Calculated properties

evGW@r2SCAN gives In5Ga3Se7S (P3m1) ((0001)-plane biaxial strain: +0.8%) a calculated bandgap energy of 1.5 eV.
DFT-HSE06 predicts that Pd7Cd (Fm-3m) (+2.4% biaxial strain in the (110) plane, other dimensions held) has a calculated bandgap energy of 0.0 eV.
DFT-r2SCAN gives Al2VCr2N5 (R3m) (remark: doubtful) a calculated bandgap energy of 0.0 eV.
WC gives 2H-cesium nickel fluoride (non-spin-polarized) a calculated bandgap energy of 0.0 eV.
PBEsol+DMFT predicts that AgMnPO5 (P-1) has a calculated bandgap energy of 1.1 eV.
WC gives CuInSnSe4 (Imma) a calculated bandgap energy of 0.0 eV. Experimentally, CuInSnSe4 (tetragonal) has a band gap of 0.71 eV.
DFT-HSE06 gives Ca2Rh2Zn (Immm) a calculated bandgap energy of 0.0 eV.
DSH gives Au2I4BrCl (Pm) (keeping the Cu2I4BrCl lattice) a calculated bandgap energy of 1.8 eV.
DFT (LDA) gives hexaiodobenzene (C6I6) a calculated bandgap energy of 1.0 eV.
WC gives K3SbBr6 (Fm-3m) a calculated bandgap energy of 2.8 eV.
GW (G0W0@HSE06) gives Sr2Ca2MgCdP4 (Cm) (+2% uniaxial deformation along [100], cell otherwise fixed) a calculated bandgap energy of 2.2 eV.
DFT-HSE06 gives Li2Ge4O9 (Pca2_1) a calculated bandgap energy of 4.9 eV.
DFT-r2SCAN gives MnPt2Pd8 (C2/m) (ferromagnetic) a calculated bandgap energy of 0.0 eV.
r2SCAN+rVV10 predicts that Bi2SnGeSb2Te8 (Pm) has a calculated bandgap energy of 0.5 eV.
PBEsol+DMFT gives RuTi2O6 (P312) ((0001)-plane biaxial strain: +1.5%) a calculated bandgap energy of 0.0 eV.
PBEsol+DMFT predicts that TaWCo3Al3 (Pmm2) has a calculated bandgap energy of 0.0 eV.